{"compound": "the reaction Mo(N(CH3)2)* + H* → Mo* + HN(CH3)2* on Mo(321)", "method": "rev-vdW-DF2", "remark": "this method missed its lab check; the saddle is only one stage's, and another may be higher; the barrier may be too low, as DFT didn't follow the whole path; DFT didn't follow the whole path", "activation energy Ea (reference: reactants adsorbed separately) [eV]": 1.50}
{"compound": "surface step CH₃C(CH)C(CH₂)(CH₃)O* + O* → CH₃C(C)C(CH₂)(CH₃)O* + OH* on the (0001) face of ruthenium", "method": "optB88-vdW//rev-vdW-DF2", "remark": "the same calculation in rev-vdW-DF2 missed its lab check", "activation energy Ea (reference: reactants adsorbed separately) [eV]": 1.39}
{"compound": "adsorbate reaction SiCl* + H* ⟶ HCl* + Si* on the (111) surface of iridium", "method": "optB88-vdW//rev-vdW-DF2", "remark": "the same calculation in rev-vdW-DF2 missed its lab check", "activation energy Ea (reference: reactants adsorbed separately) [eV]": 1.83}
{"compound": "the reaction CH3C(C)NCHC* + O* → CH2C(C)NCHC* + OH* on Ni(111)", "method": "r²SCAN+rVV10//rev-vdW-DF2", "remark": "the same calculation in rev-vdW-DF2 missed its lab check", "activation energy Ea (reference: reactants adsorbed separately) [eV]": 1.19}
{"compound": "surface reaction Ti(CH₃CH(CH₂)CH₃)(CH₃)Cl₂(ads) + H(ads) → Ti(CH₃)Cl₂(ads) + CH₃CH(CH₃)CH₃(ads) on aluminum-terminated Al₃Ti(110)", "method": "rev-vdW-DF2", "remark": "this method missed its lab check", "activation energy Ea (reference: reactants adsorbed separately) [eV]": 0.86}
{"compound": "surface step CH₂CHCHCHO* + O* → CH₂CHCHCO* + OH* on the (111) face of rhodium", "method": "RPBE//rev-vdW-DF2", "activation energy Ea (reference: reactants adsorbed separately) [eV]": 1.42}
{"compound": "*MoO₂Br₂ + *SiI₃ → *MoO₂Br + *SiBrI₃ on Si-terminated tetragonal-phase MoSi₂(112)", "method": "rev-vdW-DF2", "remark": "this method missed its lab check; further bonds break past the saddle; the top lies below the separated reactants or products", "activation energy Ea (reference: reactants adsorbed separately) [eV]": 0.47}
{"compound": "surface step CH₃CO* + O* → CH₂CO* + OH* on the (110) face of tungsten", "method": "r²SCAN+rVV10//rev-vdW-DF2", "remark": "the same calculation in rev-vdW-DF2 missed its lab check", "activation energy Ea (reference: reactants adsorbed separately) [eV]": 1.53}
{"compound": "Langmuir–Hinshelwood step F* + NH₃* → NH₂* + HF* over silicon-terminated C49-TiSi₂(021) (a < c < b cell)", "method": "RPBE//rev-vdW-DF2", "activation energy Ea (reference: reactants adsorbed separately) [eV]": 0.77}
{"compound": "formation of HCl* and OH* from H₂O* and Cl* on the Si-terminated (011) facet of PtSi (unit cell with b < a < c)", "method": "rev-vdW-DF2", "remark": "this method missed its lab check; a lower minimum lies just before the saddle; the top lies below the separated reactants or products", "activation energy Ea (reference: reactants adsorbed separately) [eV]": 0.29}
{"compound": "reaction of adsorbed Ti(CH₃)Cl₃ with adsorbed AlH₂ to give adsorbed Ti(CH₃)Cl₂ and adsorbed AlH₂Cl on Al-terminated γ-TiAl(110)", "method": "rev-vdW-DF2", "remark": "this method missed its lab check", "activation energy Ea (reference: reactants adsorbed separately) [eV]": 0.39}